First-principles data

| Formula | System | Functional | Remark | Result |
|---|---|---|---|---|
| hydroxylated α-cristobalite SiO2(101) (4.9 single silanols/nm²) | MoO2Cl2 adsorbed on a full inhibitor layer of (dimethylamino)trimethylsilane (bound by SiMe3(NMe2) + H* → SiC3H9* + C2H7N; 2.5 per nm²), less one molecule per cell,, at a gas pressure of 10 Pa, in a 1.63 nm² simulation cell | transition-state theory on r²SCAN+rVV10 | not checked against measurements; with estimated vibrations | log10 θ_eq of the intact molecule at 400 °C, neglecting reactions -8.2 |
| clean (110) surface of tungsten | tetrakis(dimethylamido)hafnium adsorbed on a full inhibitor layer of (dimethylamino)trimethylsilane (bound by SiMe3(NMe2) → SiC5H14N* + ½ H2; 2.0 per nm²), at a gas pressure of 10 Pa, in a 1.48 nm² simulation cell | transition-state theory on r²SCAN+rVV10 | not checked against measurements; with estimated vibrations | log10 θ_eq of the intact molecule at 250 °C, neglecting reactions -9.4 |
| amorphous Si3N4 with 4.3 NH2 and 4.3 NH per nm² | MoCl5 adsorbed on a full inhibitor layer of benzotriazole (bound by benzotriazole + NH2* → C6H4N3* + NH3; 3.4 per nm²), less one molecule per cell,, 1.16 nm² cell, gas at 10 Pa | transition-state theory on HSE06-D3(BJ)//r²SCAN+rVV10 | not checked against measurements; one patch of a glass that a learned potential made; the slab has a lower form; with estimated vibrations | log10 θ_eq of the intact molecule at 400 °C, neglecting reactions -4.6 |